Simulation summary

According to PET-OMAD-S (machine-learned potential), HfNbCSe (space group No. 187) has a bulk modulus K of 172 GPa.

At the rVV10 level, NbSeSH (space group R3m) (1 + 1 superlattice) shows an elastic stiffness coefficient c33 of 52.77 GPa, an elastic stiffness coefficient c44 of 13.71 GPa, a maximum zone-centre vibrational frequency of the computational cell of 1258 cm^-1 and a ν_VRH of 0.250.

According to revTPSS, the Os-Ru-Al compound OsRuAl₄ (space group No. 26) (1:1 superlattice) has a calculated energy band gap of 0.0 eV.

According to DFT (PBEsol), barium strontium gold silicide (BaSrAu₂Si₂) (space group No. 187) (2:2 superlattice) has a V/N of 25 Å³/atom.

At the DFT (PBEsol) level, BaSrAu2P2 (space group Pmm2) (2 + 2 superlattice) shows an E_form of -0.9 eV/atom.

According to GW (G0W0 from HSE06), Al₂SeSBr₂ (space group No. 6) has a calculated energy band gap of 4.7 eV.

According to SevenNet-l3i5 (machine-learned potential), USTe (space group P4/nmm) has an E_form of -1.1 eV/atom.

According to DFT-LDA, the Fe-Co-Cu compound Fe₃Co₄Cu (space group No. 123) (remark: doubtful: it includes the strain energy of another functional's geometry) has an E_form of 0.1 eV/atom.

At the DFT (PBEsol) level, yttrium copper silver oxide (Y₂CuAgO₄) (space group No. 164) (2:2 superlattice) shows a V/N of 16 Å³/atom.

At the r2SCAN meta-GGA level, Mn₂Co₂SiGe (space group No. 164) (2:2 superlattice) (remark: doubtful) shows an E_form of -0.3 eV/atom.

According to PET-MAD-S 1.6+D3(BJ) (machine-learned potential), Rb₂Zn₂AsP (space group No. 187) (1:1 superlattice) has a VRH shear modulus G of 28.17 GPa, an aggregate Young's modulus Y (VRH) of 68.11 GPa, a maximum zone-centre vibrational frequency of the computational cell of 290.4 cm^-1, a ν_VRH of 0.209, a speed of sound (longitudinal, polycrystalline) of 4.237 km/s and a transverse acoustic velocity v_T in polycrystalline form of 2.570 km/s.

At the HSE06 hybrid DFT level, chalcopyrite AgAlS2 (space group I-42d) shows a volumetric mass density of 3.868 g cm⁻³, an a of 5.738 Å and an Al–neighbour distance averaged over the 4 closest atoms of 2.259 Å. In the lab, AgAlS2 (I-42d) shows a density of 3.94 g/cm³ (chalcopyrite) and a = 5.707, c = 10.28 Å (chalcopyrite, 298 K).

At the WC level, Ag2CuNiIn4 (space group P-6m2) (2 + 2 superlattice) shows a calculated energy band gap of 0.0 eV.

At the HSE06 hybrid DFT level, Ag2ZnCdInGa (space group Pm) (2 + 2 superlattice) (remark: doubtful: the cells may differ in a second way, such as a distortion that only some of them made, so their differences needn't come from the stated change) shows an E_form of 0.0 eV/atom.

According to HISS, a sheet of CrSCl (two layers, parallel, Cl over Cr) (remark: doubtful) has an electron affinity (EA) of 5.7 eV.

At the DFT-LDA level, the Pt-Ag compound PtAg₅ (space group No. 123) (remark: doubtful: it includes the strain energy of another functional's geometry) shows an E_form of 0.0 eV/atom.

According to HSE06 hybrid DFT, the La-Y-Ag compound LaYAg₂ (space group No. 225) has a D(E) averaged from about 0.4 eV below to about 0.4 eV above E_F of 0.641 states/eV per atom.

According to r2SCAN meta-GGA, Ba4Pt2AuZn (space group P-6m2) has a V/N of 40 Å³/atom.

At the rev-vdW-DF2 level, Ba₂Sr₂AgAuO₄F₂ (space group No. 8) (2:2 superlattice) (remark: doubtful: it includes the strain energy of another functional's geometry) shows an E_form of -2.5 eV/atom.

At the optB88-vdW level, potassium sodium copper telluride (KNaCu₂Te₂) (space group No. 164) shows a V/N of 26 Å³/atom.

According to PET-OMat-S (machine-learned potential), the Hf-Ti-In compound Hf₂Ti₂In (space group No. 59) (2:2 superlattice) has a VRH shear modulus G of 35.67 GPa, an aggregate Young's modulus Y (VRH) of 95.39 GPa, a ν_VRH of 0.337, a speed of sound (longitudinal, polycrystalline) of 3.948 km/s, a transverse acoustic velocity v_T in polycrystalline form of 1.957 km/s and a Debye temperature from elastic wave velocities of 240.0 K.

According to PET-OMAD-S (machine-learned potential), hafnium arsenide (Hf₂As) (space group No. 139) has a VRH shear modulus G of 42.65 GPa, an aggregate Young's modulus Y (VRH) of 115.2 GPa, an elastic stiffness coefficient c11 of 165.2 GPa, an elastic stiffness coefficient c12 of 123.7 GPa, an elastic stiffness coefficient c13 of 85.29 GPa and an elastic stiffness coefficient c33 of 243.8 GPa.

According to DFT (PBEsol), the Zr-Sn-Pt compound Zr₂SnPt (space group No. 38) (1:1 superlattice) has a Pt–neighbour distance averaged over the 9 closest atoms of 2.893 Å.

According to MS0, the Y-Zr-Ir-Rh compound Y₃ZrIr₂Rh₂ (space group No. 99) (2:2 superlattice) has a calculated energy band gap of 0.0 eV.

At the DFT-LDA level, NaLiTiCrSe4 (space group P2/m) (1 + 1 superlattice) shows a calculated energy band gap of 0.0 eV.

At the r2SCAN meta-GGA level, InAlNSb (space group No. 115) shows a volumetric mass density of 5.728 g cm⁻³, an average nearest-neighbour interatomic distance of 2.238 Å, an a of 3.320 Å, a unit-cell parameter c of 14.60 Å and a N–neighbour distance averaged over the 4 closest atoms of 2.074 Å.

At the HSEsol level, chromium molybdenum phosphide (CrMoP₂) (space group No. 164) (1:1 superlattice) shows a bulk modulus K of 244 GPa.

According to r2SCAN meta-GGA, InAl₂GaP₂Sb₂ (space group No. 1) has a V/N of 26 Å³/atom.

According to DFT (PBEsol), Ba₂Ga₆SiGe (space group No. 39) (2:2 superlattice) has a V/N of 22 Å³/atom.

At the PBEsol+DMFT level, niobium vanadium telluride (NbVTe₄) (space group No. 164) (3:3 superlattice) shows a largest local d moment surviving at long times in the paramagnet of 1.107 μ_B, a largest instantaneous d-electron local moment of 2.182 μ_B and a QP mass enhancement of 1.710.

According to r2SCAN meta-GGA, LaV₂Si₂C (space group No. 123) has an a of 4.075 Å, a unit-cell parameter c of 5.583 Å, a volumetric mass density of 5.534 g cm⁻³, an average nearest-neighbour interatomic distance of 2.327 Å and a V–neighbour distance averaged over the 2 closest atoms of 2.038 Å.

According to HSE06+BSE, K6OSeS (space group P3m1) (1 + 1 superlattice) has an exciton binding energy (lowest direct state) of 0.750 eV and an energy of the lowest optically active exciton of 2.148 eV.